formula; space group; case; theory; remark; result
gaseous LiC10H18N3, the monomer of Li2(C10H18N3)2 (C10H18N3 has SMILES CN(C)Cc1ccc(CN(C)C)[n-]1); -; from the crystal with space group P21/c, 4 formula units per primitive cell; rev-vdW-DF2; -; dipole moment 6.07 D
BN; F-43m; Fe on B's site, net spin 4 μB at charge +1 and 5 μB at charge 0, in a metastable form at charge +1; HSE06; "a lower electronic state was found; from an extrapolated curve; such barriers missed their lab check, and real ones can be far lower"; classical capture barrier from the configuration-coordinate curves (hole capture at charge 0) 0.00 eV